- zincblende AsGa, W_i, charge +2, spin 1, about C3v symmetry, nucleus: As with 4 Ga at 2.46 to 2.55 Å and 1 W at 2.85 Å, 2.85 Å from the atom with the most spin, mean of 3 alike: r2SCAN on HSE06 geometries ⁷⁵As NQCC 59.2 MHz, Voronoi spin population of the atom 0.022 electrons
- wurtzite GaN [P63mc, no. 186], As_N-Fe_Ga complex, charge +2, spin 5/2, about Cs symmetry, nucleus: As with 1 Fe at 2.32 Å and 3 Ga at 2.35 to 2.42 Å, part of the defect, 2.32 Å from the atom with the most spin: HSE06 (remark: a state with opposed spins is lower; not HSE06's ground state) ⁷⁵As NQCC -229 MHz, η_EFG 0.28, Voronoi spin population of the atom 0.174 electrons, spin-up minus spin-down s occupation in the atom's PAW sphere 0.003 electrons, local p-channel spin population (PAW-sphere projection) 0.098 electrons, Nd↑ − Nd↓ in the atom's PAW sphere 0.004 electrons